DFT results

| Crystal | Symmetry | Functional | Surface energy [J/m²] |
|---|---|---|---|
| ZrTiTa4O8N4 (103) | P-1 | DFT (r2SCAN) | 1.4 |
| Cs3LiZnSe2I2 (001) | I-4m2 | DFT (r2SCAN) | 0.3 |